Calculated properties

A (0 0 1)-oriented surface of monoclinic AgLiF<sub>4</sub> (P2<sub>1</sub>/c) (film 8.1 angstroms in thickness) was studied in HSE06@PBE, where its computed smallest direct gap equals 3.257 eV.

Within MACE-MPA-0+D3(BJ) (machine-learned potential), a neutral Sn-on-Si antisite defect (SnSi) (site 2 of 2) in tetragonal SnHfSi<sub>2</sub>O<sub>8</sub> (I-4m2) (36 atoms per supercell, pure elements as reference) is found to have a formation energy of 5.87 eV.

Within DFT-PBE, a (0 1 0)-oriented surface of orthorhombic SnGe<sub>4</sub>Si (Imm2) (d<sub>slab</sub> = 4.1 Å, hydrogen termination) is found to have a computed band gap of 1.38 eV.

A (11-20)-oriented surface of rhombohedral LiInS<sub>2</sub> (lithium indium disulfide) (R3m) (film 3.8 angstroms in thickness) was studied in DFT-PBEsol, where its ionization potential equals 6.42 eV.

A (1 0 0)-oriented surface of orthorhombic SnPd (Pnma) (film 6.2 angstroms in thickness) was studied in DFT-PBE, where its mean distance to the nearest neighbour equals 2.677 Å, its distance between the film's outermost nuclei equals 5.357 Å and its shortest distance between two atoms equals 2.667 Å.

Within SCAN, a (1 0 0)-oriented surface of monoclinic MgCaH<sub>4</sub> (P2<sub>1</sub>/m) (film 5.8 angstroms in thickness) is found to have an electron affinity of 2.81 eV.

Neutral interstitial Pb (Pb<sub>i</sub>) in hexagonal PbMgNa<sub>2</sub> (P6<sub>3</sub>/mmc) (32 atoms per supercell, pure elements as reference) was studied in DFT-PBE, where its formation energy equals 0.55 eV.

Within revPBE, a Ni-on-Cr substitution (NiCr) in monoclinic CrLiS<sub>2</sub> (C2/m) (1 out of 8) is found to have a computed gap between filled and empty levels of 0.000 eV.

Within PET-OMat-S (machine-learned potential), the neutral Na vacancy (VNa) in tetragonal AlNaGe (P4/nmm) (24 atoms per supercell, pure elements as reference) is found to have a formation energy of 0.85 eV.

A F-on-O substitution (FO) (6-fold site) in tetragonal RuZrSr<sub>2</sub>O<sub>6</sub> (I4/m) (with 16.7% fluorine) was studied in DFT-r2SCAN, where its density of states within about 0.4 eV of the Fermi level equals 0.229 states/eV per atom, its spin polarisation near the Fermi level equals -66.77 %, its net spin moment of the cell equals 1 μB and its largest spin moment on one atom equals 0.791 μB.

The (10-11) surface of NiCu4 (R-3m) (8.6 Å film) was studied in DFT-PBEsol, where its work function equals 4.69 eV.

Within DFT-PBEsol, a (1 1 0)-oriented surface of cubic SnAuNi<sub>2</sub> (Fm-3m) (film 6.5 angstroms in thickness) is found to have a surface energy of 1.30 J/m².